Relaxed structures from a DFT study of these cases:
- a 2-atom Pd cluster on bare wurtzite ZnO(10-10)
- a single Pd adatom on bare wurtzite ZnO(10-10)
- a 3-atom Pd cluster on bare wurtzite ZnO(10-10)
- a 4-atom Pd cluster on bare wurtzite ZnO(10-10)
- a 5-atom Pd cluster on bare wurtzite ZnO(10-10)
- a 6-atom Pd cluster on bare wurtzite ZnO(10-10)

They can include metastable forms and reference structures, such as a clean host or a free molecule. Learned potentials proposed many of the starting structures, and made any amorphous part.

A slab (O64Pd3Zn64, net moment 2 μB), relaxed in r2SCAN+rVV10 with the first 64 atoms held:
131
Lattice="12.9027 0 0 0 10.3924 0 0 0 27.8" pbc="T T F"
O 1.607 1.972 2
O 4.833 1.972 2
O 8.059 1.972 2
O 11.284 1.972 2
O 1.607 7.168 2
O 4.833 7.168 2
O 8.059 7.168 2
O 11.284 7.168 2
Zn 1.607 0.163 2.344
Zn 4.833 0.163 2.344
Zn 8.059 0.163 2.344
Zn 11.284 0.163 2.344
Zn 1.607 5.359 2.344
Zn 4.833 5.359 2.344
Zn 8.059 5.359 2.344
Zn 11.284 5.359 2.344
Zn 3.22 2.578 2.815
Zn 6.446 2.578 2.815
Zn 9.671 2.578 2.815
Zn 12.897 2.578 2.815
Zn 3.22 7.774 2.815
Zn 6.446 7.774 2.815
Zn 9.671 7.774 2.815
Zn 12.897 7.774 2.815
O 3.22 4.541 2.964
O 6.446 4.541 2.964
O 9.671 4.541 2.964
O 12.897 4.541 2.964
O 3.22 9.737 2.964
O 6.446 9.737 2.964
O 9.671 9.737 2.964
O 12.897 9.737 2.964
O 3.22 1.941 4.765
O 6.446 1.941 4.765
O 9.671 1.941 4.765
O 12.897 1.941 4.765
O 3.22 7.137 4.765
O 6.446 7.137 4.765
O 9.671 7.137 4.765
O 12.897 7.137 4.765
Zn 3.22 5.179 4.878
Zn 6.446 5.179 4.878
Zn 9.671 5.179 4.878
Zn 12.897 5.179 4.878
Zn 3.22 10.376 4.878
Zn 6.446 10.376 4.878
Zn 9.671 10.376 4.878
Zn 12.897 10.376 4.878
Zn 1.607 2.556 5.675
Zn 4.833 2.556 5.675
Zn 8.059 2.556 5.675
Zn 11.284 2.556 5.675
Zn 1.607 7.752 5.675
Zn 4.833 7.752 5.675
Zn 8.059 7.752 5.675
Zn 11.284 7.752 5.675
O 1.607 4.53 5.758
O 4.833 4.53 5.758
O 8.059 4.53 5.758
O 11.284 4.53 5.758
O 1.607 9.726 5.758
O 4.833 9.726 5.758
O 8.059 9.726 5.758
O 11.284 9.726 5.758
O 1.611 1.927 7.54
O 11.28 1.927 7.54
O 4.812 1.942 7.578
O 8.079 1.942 7.578
Zn 4.836 5.144 7.643
Zn 8.055 5.144 7.643
Zn 1.626 5.156 7.633
Zn 11.265 5.156 7.633
O 1.619 7.134 7.559
O 4.837 7.127 7.56
O 8.054 7.127 7.56
O 11.272 7.134 7.559
Zn 1.601 10.36 7.632
Zn 4.831 10.363 7.641
Zn 8.06 10.363 7.641
Zn 11.29 10.36 7.632
Zn 6.446 2.569 8.45
Zn 12.897 2.62 8.422
Zn 12.897 7.732 8.436
Zn 3.23 7.768 8.444
Zn 6.446 7.782 8.44
Zn 9.662 7.768 8.444
Zn 3.178 2.578 8.498
Zn 9.713 2.578 8.498
O 12.897 4.578 8.509
O 12.897 9.693 8.549
O 3.225 4.54 8.55
O 6.446 4.53 8.554
O 9.666 4.54 8.551
O 3.211 9.731 8.563
O 6.446 9.742 8.565
O 9.681 9.731 8.563
O 12.897 1.953 10.225
Zn 12.897 0.033 10.398
O 6.446 1.94 10.375
O 3.167 1.959 10.4
O 9.723 1.96 10.4
O 3.233 7.112 10.358
O 6.446 7.133 10.353
O 9.658 7.112 10.358
O 12.897 7.094 10.36
Zn 3.249 0.012 10.46
Zn 9.642 0.012 10.46
Zn 3.204 5.113 10.505
Zn 9.688 5.113 10.506
Zn 12.897 5.069 10.467
Zn 6.446 5.16 10.499
Zn 6.446 10.372 10.522
Zn 4.808 2.747 10.98
Zn 8.083 2.747 10.98
Zn 1.611 7.842 10.985
Zn 11.281 7.843 10.985
Zn 4.837 7.943 10.976
Zn 8.054 7.943 10.976
Zn 1.516 2.632 11.35
Zn 11.374 2.632 11.35
O 1.601 4.533 11.318
O 11.29 4.533 11.318
O 4.837 4.561 11.321
O 8.055 4.561 11.321
O 1.612 9.691 11.311
O 11.28 9.691 11.311
O 4.819 9.754 11.332
O 8.073 9.754 11.332
Pd 1.277 0.622 12.93
Pd 11.612 0.622 12.93
Pd 12.896 2.812 13.426

A slab (O64Pd3Zn64, net moment 2 μB), relaxed in r2SCAN+rVV10 with the first 64 atoms held:
131
Lattice="12.9027 0 0 0 10.3924 0 0 0 27.8" pbc="T T F"
O 1.607 1.972 2
O 4.833 1.972 2
O 8.059 1.972 2
O 11.284 1.972 2
O 1.607 7.168 2
O 4.833 7.168 2
O 8.059 7.168 2
O 11.284 7.168 2
Zn 1.607 0.163 2.344
Zn 4.833 0.163 2.344
Zn 8.059 0.163 2.344
Zn 11.284 0.163 2.344
Zn 1.607 5.359 2.344
Zn 4.833 5.359 2.344
Zn 8.059 5.359 2.344
Zn 11.284 5.359 2.344
Zn 3.22 2.578 2.815
Zn 6.446 2.578 2.815
Zn 9.671 2.578 2.815
Zn 12.897 2.578 2.815
Zn 3.22 7.774 2.815
Zn 6.446 7.774 2.815
Zn 9.671 7.774 2.815
Zn 12.897 7.774 2.815
O 3.22 4.541 2.964
O 6.446 4.541 2.964
O 9.671 4.541 2.964
O 12.897 4.541 2.964
O 3.22 9.737 2.964
O 6.446 9.737 2.964
O 9.671 9.737 2.964
O 12.897 9.737 2.964
O 3.22 1.941 4.765
O 6.446 1.941 4.765
O 9.671 1.941 4.765
O 12.897 1.941 4.765
O 3.22 7.137 4.765
O 6.446 7.137 4.765
O 9.671 7.137 4.765
O 12.897 7.137 4.765
Zn 3.22 5.179 4.878
Zn 6.446 5.179 4.878
Zn 9.671 5.179 4.878
Zn 12.897 5.179 4.878
Zn 3.22 10.376 4.878
Zn 6.446 10.376 4.878
Zn 9.671 10.376 4.878
Zn 12.897 10.376 4.878
Zn 1.607 2.556 5.675
Zn 4.833 2.556 5.675
Zn 8.059 2.556 5.675
Zn 11.284 2.556 5.675
Zn 1.607 7.752 5.675
Zn 4.833 7.752 5.675
Zn 8.059 7.752 5.675
Zn 11.284 7.752 5.675
O 1.607 4.53 5.758
O 4.833 4.53 5.758
O 8.059 4.53 5.758
O 11.284 4.53 5.758
O 1.607 9.726 5.758
O 4.833 9.726 5.758
O 8.059 9.726 5.758
O 11.284 9.726 5.758
O 8.055 7.123 7.54
O 11.288 7.123 7.54
O 1.612 1.93 7.559
O 4.828 1.93 7.559
O 8.047 1.938 7.559
O 11.296 1.937 7.559
Zn 1.606 5.167 7.641
Zn 4.834 5.167 7.641
Zn 8.064 5.163 7.632
Zn 11.278 5.163 7.632
O 1.587 7.138 7.578
O 4.853 7.138 7.578
Zn 1.611 10.34 7.643
Zn 4.829 10.341 7.643
Zn 8.041 10.351 7.633
Zn 11.302 10.351 7.633
Zn 9.671 2.537 8.435
Zn 0.004 2.571 8.443
Zn 3.22 2.584 8.44
Zn 6.436 2.571 8.443
Zn 3.22 7.765 8.45
Zn 9.671 7.814 8.423
O 9.671 4.497 8.549
Zn 6.487 7.774 8.496
Zn 12.855 7.774 8.497
O 6.441 9.736 8.55
O 9.671 9.772 8.51
O 3.22 4.545 8.565
O 6.455 4.534 8.562
O 12.888 4.534 8.562
O -0.001 9.736 8.55
O 3.22 9.727 8.554
O 9.672 7.147 10.227
O 0.008 1.913 10.357
O 3.22 1.936 10.353
O 6.432 1.913 10.357
O 9.671 1.895 10.359
Zn 9.672 5.228 10.398
O 3.22 7.135 10.375
O 6.497 7.154 10.399
O 12.846 7.154 10.399
Zn 0.024 5.207 10.46
Zn 3.22 5.174 10.521
Zn 6.416 5.207 10.46
Zn 6.461 10.307 10.503
Zn 9.671 10.261 10.467
Zn 12.882 10.307 10.504
Zn 3.22 10.355 10.5
Zn 8.055 2.643 10.983
Zn 11.288 2.643 10.984
Zn 1.611 2.746 10.976
Zn 4.829 2.746 10.976
Zn 1.582 7.941 10.982
Zn 4.857 7.941 10.982
O 8.053 4.492 11.31
O 11.289 4.492 11.311
O 1.593 4.557 11.332
O 4.847 4.557 11.332
Zn 8.146 7.825 11.348
Zn 11.196 7.825 11.35
O 8.064 9.725 11.318
O 11.279 9.726 11.318
O 1.611 9.755 11.321
O 4.829 9.756 11.321
Pd 8.388 5.809 12.927
Pd 10.958 5.809 12.93
Pd 9.671 7.998 13.422

A slab (O64Pd3Zn64), relaxed in r2SCAN+rVV10 with the first 64 atoms held:
131
Lattice="12.9027 0 0 0 10.3924 0 0 0 27.8" pbc="T T F"
O 1.607 1.972 2
O 4.833 1.972 2
O 8.059 1.972 2
O 11.284 1.972 2
O 1.607 7.168 2
O 4.833 7.168 2
O 8.059 7.168 2
O 11.284 7.168 2
Zn 1.607 0.163 2.344
Zn 4.833 0.163 2.344
Zn 8.059 0.163 2.344
Zn 11.284 0.163 2.344
Zn 1.607 5.359 2.344
Zn 4.833 5.359 2.344
Zn 8.059 5.359 2.344
Zn 11.284 5.359 2.344
Zn 3.22 2.578 2.815
Zn 6.446 2.578 2.815
Zn 9.671 2.578 2.815
Zn 12.897 2.578 2.815
Zn 3.22 7.774 2.815
Zn 6.446 7.774 2.815
Zn 9.671 7.774 2.815
Zn 12.897 7.774 2.815
O 3.22 4.541 2.964
O 6.446 4.541 2.964
O 9.671 4.541 2.964
O 12.897 4.541 2.964
O 3.22 9.737 2.964
O 6.446 9.737 2.964
O 9.671 9.737 2.964
O 12.897 9.737 2.964
O 3.22 1.941 4.765
O 6.446 1.941 4.765
O 9.671 1.941 4.765
O 12.897 1.941 4.765
O 3.22 7.137 4.765
O 6.446 7.137 4.765
O 9.671 7.137 4.765
O 12.897 7.137 4.765
Zn 3.22 5.179 4.878
Zn 6.446 5.179 4.878
Zn 9.671 5.179 4.878
Zn 12.897 5.179 4.878
Zn 3.22 10.376 4.878
Zn 6.446 10.376 4.878
Zn 9.671 10.376 4.878
Zn 12.897 10.376 4.878
Zn 1.607 2.556 5.675
Zn 4.833 2.556 5.675
Zn 8.059 2.556 5.675
Zn 11.284 2.556 5.675
Zn 1.607 7.752 5.675
Zn 4.833 7.752 5.675
Zn 8.059 7.752 5.675
Zn 11.284 7.752 5.675
O 1.607 4.53 5.758
O 4.833 4.53 5.758
O 8.059 4.53 5.758
O 11.284 4.53 5.758
O 1.607 9.726 5.758
O 4.833 9.726 5.758
O 8.059 9.726 5.758
O 11.284 9.726 5.758
O 1.595 1.926 7.545
O 4.832 1.927 7.538
O 8.07 1.926 7.545
O 11.284 1.934 7.572
Zn 11.284 5.141 7.648
Zn 1.598 5.153 7.642
Zn 4.832 5.165 7.631
Zn 8.068 5.153 7.642
O 1.606 7.128 7.563
O 4.833 7.135 7.56
O 8.06 7.128 7.563
O 11.284 7.12 7.559
Zn 1.614 10.347 7.646
Zn 8.051 10.348 7.646
Zn 4.833 10.35 7.642
Zn 11.284 10.352 7.647
Zn 3.218 2.603 8.396
Zn 6.448 2.603 8.395
Zn 3.219 7.759 8.45
Zn 6.447 7.759 8.449
Zn 9.676 7.777 8.443
Zn 12.893 7.776 8.443
Zn 0.001 2.563 8.469
Zn 9.664 2.563 8.469
O 9.669 4.526 8.556
O 12.899 4.526 8.556
O 3.225 4.56 8.554
O 6.441 4.56 8.553
O 3.229 9.716 8.565
O 6.437 9.716 8.565
O 9.667 9.734 8.56
O 12.901 9.734 8.56
O 3.179 1.933 10.241
O 6.485 1.933 10.24
O 0.015 1.939 10.389
O 9.649 1.939 10.39
O 3.244 7.12 10.375
O 6.422 7.121 10.375
O 9.675 7.117 10.351
O 12.894 7.117 10.351
Zn 3.224 5.137 10.499
Zn 6.442 5.138 10.497
Zn 9.672 5.148 10.506
Zn 12.897 5.148 10.506
Zn 0.004 10.365 10.517
Zn 3.18 10.388 10.485
Zn 6.486 10.389 10.485
Zn 9.661 10.366 10.517
Zn 1.647 2.747 11.037
Zn 8.016 2.747 11.039
Zn 11.284 2.73 10.992
Zn 1.605 7.913 10.979
Zn 8.061 7.913 10.978
Zn 11.284 7.944 10.971
Zn 4.833 7.963 10.995
Zn 4.832 2.518 11.082
O 4.834 4.494 11.334
O 11.284 4.546 11.319
O 1.613 4.571 11.334
O 8.053 4.571 11.333
O 1.613 9.722 11.329
O 8.052 9.722 11.33
O 11.284 9.753 11.313
O 4.833 9.793 11.367
Pd 4.843 0.918 13.011
Pd 4.848 3.559 13.276
Pd 4.855 2.106 15.216

A slab (O64Pd3Zn64, net moment 2 μB), relaxed in PBEsol with the first 64 atoms held:
131
Lattice="12.9027 0 0 0 10.3924 0 0 0 27.8" pbc="T T F"
O 1.607 1.972 2
O 4.833 1.972 2
O 8.059 1.972 2
O 11.284 1.972 2
O 1.607 7.168 2
O 4.833 7.168 2
O 8.059 7.168 2
O 11.284 7.168 2
Zn 1.607 0.163 2.344
Zn 4.833 0.163 2.344
Zn 8.059 0.163 2.344
Zn 11.284 0.163 2.344
Zn 1.607 5.359 2.344
Zn 4.833 5.359 2.344
Zn 8.059 5.359 2.344
Zn 11.284 5.359 2.344
Zn 3.22 2.578 2.815
Zn 6.446 2.578 2.815
Zn 9.671 2.578 2.815
Zn 12.897 2.578 2.815
Zn 3.22 7.774 2.815
Zn 6.446 7.774 2.815
Zn 9.671 7.774 2.815
Zn 12.897 7.774 2.815
O 3.22 4.541 2.964
O 6.446 4.541 2.964
O 9.671 4.541 2.964
O 12.897 4.541 2.964
O 3.22 9.737 2.964
O 6.446 9.737 2.964
O 9.671 9.737 2.964
O 12.897 9.737 2.964
O 3.22 1.941 4.765
O 6.446 1.941 4.765
O 9.671 1.941 4.765
O 12.897 1.941 4.765
O 3.22 7.137 4.765
O 6.446 7.137 4.765
O 9.671 7.137 4.765
O 12.897 7.137 4.765
Zn 3.22 5.179 4.878
Zn 6.446 5.179 4.878
Zn 9.671 5.179 4.878
Zn 12.897 5.179 4.878
Zn 3.22 10.376 4.878
Zn 6.446 10.376 4.878
Zn 9.671 10.376 4.878
Zn 12.897 10.376 4.878
Zn 1.607 2.556 5.675
Zn 4.833 2.556 5.675
Zn 8.059 2.556 5.675
Zn 11.284 2.556 5.675
Zn 1.607 7.752 5.675
Zn 4.833 7.752 5.675
Zn 8.059 7.752 5.675
Zn 11.284 7.752 5.675
O 1.607 4.53 5.758
O 4.833 4.53 5.758
O 8.059 4.53 5.758
O 11.284 4.53 5.758
O 1.607 9.726 5.758
O 4.833 9.726 5.758
O 8.059 9.726 5.758
O 11.284 9.726 5.758
O 1.611 1.928 7.545
O 11.28 1.928 7.545
O 4.812 1.942 7.582
O 8.079 1.942 7.582
Zn 4.836 5.143 7.648
Zn 8.055 5.143 7.648
Zn 1.624 5.155 7.637
Zn 11.267 5.155 7.637
O 1.617 7.135 7.565
O 4.837 7.126 7.563
O 8.055 7.126 7.563
O 11.274 7.135 7.565
Zn 1.6 10.359 7.638
Zn 4.832 10.363 7.645
Zn 8.059 10.363 7.645
Zn 11.291 10.359 7.638
Zn 12.897 2.616 8.432
Zn 12.897 7.739 8.447
Zn 6.446 7.78 8.448
Zn 3.178 2.577 8.508
Zn 6.446 2.57 8.456
Zn 9.713 2.577 8.508
O 12.897 4.576 8.522
Zn 3.23 7.768 8.452
Zn 9.661 7.768 8.452
O 3.224 4.54 8.56
O 6.446 4.532 8.565
O 9.667 4.54 8.56
O 3.212 9.732 8.573
O 6.446 9.742 8.574
O 9.68 9.732 8.573
O 12.897 9.7 8.571
O 12.897 1.957 10.24
Zn 12.897 0.039 10.431
O 6.446 1.936 10.385
O 3.166 1.96 10.415
O 9.725 1.96 10.416
O 3.238 7.103 10.37
O 6.446 7.127 10.365
O 9.653 7.104 10.37
O 12.897 7.085 10.376
Zn 3.26 0.014 10.474
Zn 9.632 0.014 10.474
Zn 3.207 5.104 10.519
Zn 9.684 5.104 10.52
Zn 12.897 5.056 10.484
Zn 6.446 5.155 10.518
Zn 6.446 10.369 10.535
Zn 4.809 2.756 10.975
Zn 8.082 2.756 10.975
Zn 1.613 7.839 10.983
Zn 11.278 7.839 10.984
Zn 4.838 7.955 10.971
Zn 8.053 7.955 10.971
O 1.604 4.535 11.34
O 11.288 4.535 11.34
O 4.838 4.564 11.348
O 8.053 4.564 11.348
O 1.625 9.685 11.33
O 11.266 9.686 11.33
Zn 1.512 2.635 11.375
Zn 11.38 2.635 11.375
O 4.823 9.758 11.359
O 8.069 9.758 11.359
Pd 1.272 0.607 12.919
Pd 11.62 0.607 12.919
Pd 12.898 2.745 13.478

A slab (O64Pd3Zn64, net moment 2 μB), relaxed in rev-vdW-DF2 with the first 64 atoms held:
131
Lattice="12.9027 0 0 0 10.3924 0 0 0 27.8" pbc="T T F"
O 1.607 1.972 2
O 4.833 1.972 2
O 8.059 1.972 2
O 11.284 1.972 2
O 1.607 7.168 2
O 4.833 7.168 2
O 8.059 7.168 2
O 11.284 7.168 2
Zn 1.607 0.163 2.344
Zn 4.833 0.163 2.344
Zn 8.059 0.163 2.344
Zn 11.284 0.163 2.344
Zn 1.607 5.359 2.344
Zn 4.833 5.359 2.344
Zn 8.059 5.359 2.344
Zn 11.284 5.359 2.344
Zn 3.22 2.578 2.815
Zn 6.446 2.578 2.815
Zn 9.671 2.578 2.815
Zn 12.897 2.578 2.815
Zn 3.22 7.774 2.815
Zn 6.446 7.774 2.815
Zn 9.671 7.774 2.815
Zn 12.897 7.774 2.815
O 3.22 4.541 2.964
O 6.446 4.541 2.964
O 9.671 4.541 2.964
O 12.897 4.541 2.964
O 3.22 9.737 2.964
O 6.446 9.737 2.964
O 9.671 9.737 2.964
O 12.897 9.737 2.964
O 3.22 1.941 4.765
O 6.446 1.941 4.765
O 9.671 1.941 4.765
O 12.897 1.941 4.765
O 3.22 7.137 4.765
O 6.446 7.137 4.765
O 9.671 7.137 4.765
O 12.897 7.137 4.765
Zn 3.22 5.179 4.878
Zn 6.446 5.179 4.878
Zn 9.671 5.179 4.878
Zn 12.897 5.179 4.878
Zn 3.22 10.376 4.878
Zn 6.446 10.376 4.878
Zn 9.671 10.376 4.878
Zn 12.897 10.376 4.878
Zn 1.607 2.556 5.675
Zn 4.833 2.556 5.675
Zn 8.059 2.556 5.675
Zn 11.284 2.556 5.675
Zn 1.607 7.752 5.675
Zn 4.833 7.752 5.675
Zn 8.059 7.752 5.675
Zn 11.284 7.752 5.675
O 1.607 4.53 5.758
O 4.833 4.53 5.758
O 8.059 4.53 5.758
O 11.284 4.53 5.758
O 1.607 9.726 5.758
O 4.833 9.726 5.758
O 8.059 9.726 5.758
O 11.284 9.726 5.758
O 1.609 1.932 7.57
O 4.813 1.944 7.604
O 8.079 1.944 7.604
O 11.283 1.932 7.57
O 1.618 7.135 7.585
O 4.837 7.129 7.585
O 8.054 7.129 7.585
O 11.273 7.135 7.585
Zn 1.624 5.144 7.661
Zn 4.837 5.135 7.672
Zn 8.055 5.135 7.672
Zn 11.267 5.144 7.661
Zn 1.604 10.351 7.659
Zn 4.834 10.354 7.67
Zn 8.057 10.354 7.67
Zn 11.287 10.351 7.659
Zn 6.446 2.558 8.517
Zn 12.897 2.597 8.507
Zn 12.897 7.724 8.502
Zn 3.229 7.754 8.51
Zn 6.446 7.768 8.508
Zn 9.662 7.754 8.51
Zn 3.18 2.565 8.565
Zn 9.711 2.565 8.565
O 3.225 4.542 8.619
O 6.446 4.534 8.625
O 9.666 4.542 8.619
O 12.897 4.573 8.579
O 3.212 9.732 8.629
O 6.446 9.744 8.636
O 9.679 9.732 8.63
O 12.897 9.699 8.614
O 12.897 1.953 10.34
O 3.235 7.108 10.445
O 6.446 7.129 10.442
O 9.656 7.108 10.445
O 12.897 7.089 10.445
Zn 12.897 0.021 10.484
O 6.446 1.936 10.463
O 3.164 1.956 10.49
O 9.727 1.956 10.49
Zn 3.255 10.39 10.547
Zn 9.636 10.391 10.547
Zn 12.897 5.048 10.554
Zn 3.206 5.097 10.595
Zn 6.446 5.144 10.596
Zn 9.685 5.097 10.595
Zn 6.446 10.358 10.618
Zn 4.806 2.734 11.124
Zn 8.085 2.734 11.124
Zn 1.611 7.821 11.13
Zn 11.28 7.821 11.13
Zn 4.837 7.931 11.121
Zn 8.054 7.932 11.121
O 11.289 4.538 11.45
O 1.611 9.69 11.441
O 11.281 9.691 11.441
Zn 1.52 2.623 11.501
Zn 11.371 2.623 11.501
O 1.602 4.537 11.45
O 4.837 4.562 11.465
O 8.055 4.562 11.465
O 4.818 9.756 11.476
O 8.074 9.756 11.476
Pd 1.289 0.583 13.089
Pd 11.601 0.583 13.09
Pd 12.897 2.754 13.636

A slab (O64Pd3Zn64), relaxed in PBEsol with the first 64 atoms held:
131
Lattice="12.9027 0 0 0 10.3924 0 0 0 27.8" pbc="T T F"
O 1.607 1.972 2
O 4.833 1.972 2
O 8.059 1.972 2
O 11.284 1.972 2
O 1.607 7.168 2
O 4.833 7.168 2
O 8.059 7.168 2
O 11.284 7.168 2
Zn 1.607 0.163 2.344
Zn 4.833 0.163 2.344
Zn 8.059 0.163 2.344
Zn 11.284 0.163 2.344
Zn 1.607 5.359 2.344
Zn 4.833 5.359 2.344
Zn 8.059 5.359 2.344
Zn 11.284 5.359 2.344
Zn 3.22 2.578 2.815
Zn 6.446 2.578 2.815
Zn 9.671 2.578 2.815
Zn 12.897 2.578 2.815
Zn 3.22 7.774 2.815
Zn 6.446 7.774 2.815
Zn 9.671 7.774 2.815
Zn 12.897 7.774 2.815
O 3.22 4.541 2.964
O 6.446 4.541 2.964
O 9.671 4.541 2.964
O 12.897 4.541 2.964
O 3.22 9.737 2.964
O 6.446 9.737 2.964
O 9.671 9.737 2.964
O 12.897 9.737 2.964
O 3.22 1.941 4.765
O 6.446 1.941 4.765
O 9.671 1.941 4.765
O 12.897 1.941 4.765
O 3.22 7.137 4.765
O 6.446 7.137 4.765
O 9.671 7.137 4.765
O 12.897 7.137 4.765
Zn 3.22 5.179 4.878
Zn 6.446 5.179 4.878
Zn 9.671 5.179 4.878
Zn 12.897 5.179 4.878
Zn 3.22 10.376 4.878
Zn 6.446 10.376 4.878
Zn 9.671 10.376 4.878
Zn 12.897 10.376 4.878
Zn 1.607 2.556 5.675
Zn 4.833 2.556 5.675
Zn 8.059 2.556 5.675
Zn 11.284 2.556 5.675
Zn 1.607 7.752 5.675
Zn 4.833 7.752 5.675
Zn 8.059 7.752 5.675
Zn 11.284 7.752 5.675
O 1.607 4.53 5.758
O 4.833 4.53 5.758
O 8.059 4.53 5.758
O 11.284 4.53 5.758
O 1.607 9.726 5.758
O 4.833 9.726 5.758
O 8.059 9.726 5.758
O 11.284 9.726 5.758
O 1.595 1.925 7.548
O 4.832 1.928 7.542
O 8.07 1.925 7.548
O 11.284 1.933 7.575
Zn 1.6 5.152 7.648
Zn 4.833 5.164 7.636
Zn 8.066 5.152 7.647
O 1.609 7.128 7.568
O 4.833 7.135 7.564
O 8.057 7.128 7.568
O 11.284 7.12 7.563
Zn 4.833 10.349 7.647
Zn 11.284 5.14 7.652
Zn 1.615 10.345 7.651
Zn 8.051 10.345 7.651
Zn 11.284 10.35 7.651
Zn 3.217 2.604 8.403
Zn 6.448 2.604 8.402
Zn 0 2.563 8.475
Zn 9.665 2.563 8.476
Zn 3.221 7.758 8.463
Zn 6.445 7.758 8.463
Zn 9.675 7.776 8.451
Zn 12.893 7.776 8.45
O 9.669 4.527 8.566
O 12.9 4.527 8.566
O 3.227 4.563 8.571
O 6.439 4.563 8.57
O 3.23 9.717 8.579
O 6.436 9.717 8.579
O 9.667 9.735 8.571
O 12.901 9.735 8.57
O 3.174 1.931 10.25
O 6.49 1.931 10.248
O 0.014 1.935 10.399
O 9.65 1.935 10.4
O 3.25 7.119 10.396
O 6.416 7.119 10.396
O 9.676 7.113 10.363
O 12.893 7.113 10.362
Zn 3.227 5.135 10.524
Zn 6.439 5.135 10.522
Zn 9.673 5.146 10.522
Zn 12.896 5.146 10.522
Zn 0.003 10.362 10.533
Zn 3.174 10.387 10.504
Zn 6.492 10.388 10.504
Zn 9.662 10.363 10.534
Zn 11.283 2.742 10.986
Zn 1.643 2.763 11.029
Zn 8.02 2.762 11.032
Zn 1.605 7.922 10.973
Zn 8.061 7.922 10.973
Zn 4.833 7.986 11.008
Zn 11.284 7.957 10.966
Zn 4.832 2.506 11.088
O 11.284 4.551 11.345
O 11.284 9.759 11.341
O 4.834 4.487 11.371
O 1.611 4.579 11.36
O 8.055 4.579 11.36
O 1.61 9.724 11.356
O 8.055 9.724 11.356
O 4.833 9.813 11.406
Pd 4.843 0.934 13.025
Pd 4.848 3.543 13.286
Pd 4.859 2.105 15.216

A slab (O64Pd3Zn64), relaxed in rev-vdW-DF2 with the first 64 atoms held:
131
Lattice="12.9027 0 0 0 10.3924 0 0 0 27.8" pbc="T T F"
O 1.607 1.972 2
O 4.833 1.972 2
O 8.059 1.972 2
O 11.284 1.972 2
O 1.607 7.168 2
O 4.833 7.168 2
O 8.059 7.168 2
O 11.284 7.168 2
Zn 1.607 0.163 2.344
Zn 4.833 0.163 2.344
Zn 8.059 0.163 2.344
Zn 11.284 0.163 2.344
Zn 1.607 5.359 2.344
Zn 4.833 5.359 2.344
Zn 8.059 5.359 2.344
Zn 11.284 5.359 2.344
Zn 3.22 2.578 2.815
Zn 6.446 2.578 2.815
Zn 9.671 2.578 2.815
Zn 12.897 2.578 2.815
Zn 3.22 7.774 2.815
Zn 6.446 7.774 2.815
Zn 9.671 7.774 2.815
Zn 12.897 7.774 2.815
O 3.22 4.541 2.964
O 6.446 4.541 2.964
O 9.671 4.541 2.964
O 12.897 4.541 2.964
O 3.22 9.737 2.964
O 6.446 9.737 2.964
O 9.671 9.737 2.964
O 12.897 9.737 2.964
O 3.22 1.941 4.765
O 6.446 1.941 4.765
O 9.671 1.941 4.765
O 12.897 1.941 4.765
O 3.22 7.137 4.765
O 6.446 7.137 4.765
O 9.671 7.137 4.765
O 12.897 7.137 4.765
Zn 3.22 5.179 4.878
Zn 6.446 5.179 4.878
Zn 9.671 5.179 4.878
Zn 12.897 5.179 4.878
Zn 3.22 10.376 4.878
Zn 6.446 10.376 4.878
Zn 9.671 10.376 4.878
Zn 12.897 10.376 4.878
Zn 1.607 2.556 5.675
Zn 4.833 2.556 5.675
Zn 8.059 2.556 5.675
Zn 11.284 2.556 5.675
Zn 1.607 7.752 5.675
Zn 4.833 7.752 5.675
Zn 8.059 7.752 5.675
Zn 11.284 7.752 5.675
O 1.607 4.53 5.758
O 4.833 4.53 5.758
O 8.059 4.53 5.758
O 11.284 4.53 5.758
O 1.607 9.726 5.758
O 4.833 9.726 5.758
O 8.059 9.726 5.758
O 11.284 9.726 5.758
O 1.595 1.928 7.571
O 4.832 1.93 7.564
O 8.07 1.928 7.571
O 11.284 1.936 7.598
O 1.606 7.13 7.589
O 4.833 7.136 7.585
O 8.059 7.13 7.589
O 11.284 7.122 7.585
Zn 1.598 5.143 7.671
Zn 8.068 5.143 7.671
Zn 11.284 5.131 7.677
Zn 4.833 5.154 7.66
Zn 1.611 10.338 7.674
Zn 4.833 10.34 7.67
Zn 8.054 10.338 7.674
Zn 11.284 10.342 7.676
Zn 0 2.55 8.536
Zn 3.217 2.588 8.467
Zn 6.448 2.588 8.466
Zn 9.665 2.55 8.536
Zn 3.22 7.746 8.518
Zn 6.446 7.746 8.518
Zn 9.675 7.764 8.511
Zn 12.893 7.763 8.511
O 9.669 4.528 8.627
O 12.899 4.528 8.627
O 3.226 4.561 8.626
O 6.44 4.561 8.625
O 3.228 9.717 8.631
O 6.438 9.717 8.63
O 9.668 9.736 8.632
O 12.901 9.736 8.632
O 3.18 1.93 10.334
O 6.485 1.93 10.333
O 9.674 7.112 10.439
O 12.894 7.112 10.439
O 0.014 1.933 10.476
O 9.649 1.933 10.477
O 3.246 7.118 10.467
O 6.42 7.118 10.467
Zn 3.223 5.123 10.594
Zn 6.444 5.123 10.592
Zn 9.671 5.133 10.601
Zn 12.897 5.133 10.601
Zn 0.002 10.35 10.613
Zn 3.176 10.372 10.57
Zn 6.489 10.373 10.569
Zn 9.663 10.351 10.613
Zn 11.283 2.719 11.137
Zn 1.604 7.902 11.124
Zn 8.062 7.902 11.124
Zn 11.284 7.929 11.117
Zn 4.833 7.954 11.149
Zn 4.832 2.5 11.217
Zn 1.646 2.735 11.178
Zn 8.016 2.734 11.181
O 4.834 4.493 11.477
O 11.284 4.548 11.464
O 1.613 4.571 11.478
O 8.053 4.571 11.477
O 1.615 9.725 11.472
O 8.05 9.724 11.473
O 4.833 9.804 11.507
O 11.284 9.751 11.46
Pd 4.842 0.915 13.175
Pd 4.846 3.566 13.431
Pd 4.858 2.113 15.388
